Computed values

MACE-MPA-0 (machine-learned potential) gives CaB<sub>2</sub>SiO<sub>6</sub> in R-3 a heat of formation of -2.85 eV/atom. GGA-PBEsol predicts that Be<sub>2</sub>Sn<sub>2</sub>P<sub>3</sub>As in C2 (+2.4% biaxial strain in the (001) plane, other dimensions held) (remark: doubtful) has a mean clamped-ion dielectric constant of 12.05 and a long-wavelength index of refraction (isotropic average) of 3.471.